We ran r2SCAN on Ca2AgO3 [C2/c] and found that its total magnetic moment per atom is 0.0 μB per atom.

When CsNaFe4As4 (cesium sodium iron arsenide) [P4/mmm] is calculated with r2SCAN, the intermediate-to-maximum principal plasma frequency ratio is 1, the α_sol (flat surface) is 64 %, the daylight transmittance at a film thickness of 10 nm is 50 %, the plasmonic quality factor −ε_1/ε_2 at 555 nm is 0.00, the R(555 nm) is 30 % and the ΔR between polarizations at 555 nm is 4 points.

We ran HSE06, on the structure from r2SCAN, of the electrons alone, at long wavelengths on SiO2 [C2/m] and found that its birefringence Δn calculated with HSE06 is 0.203 and its refractive index n (HSE06) is 1.535. Experimentally, SiO2 (amorphous) has a refractive index of 1.46 (infrared). Experimentally, SiO2 (quartz, P3121) has a size of the birefringence of 0.009 (amethyst quartz).

When Mg2HgZnTe4 (magnesium mercury zinc telluride) [I-4] is calculated with r2SCAN+rVV10, the ρ_calc is 5.30 g/cm³, the energy relative to competing phases is 16 meV atom⁻¹ and the energy of cohesion is 2.68 eV atom⁻¹.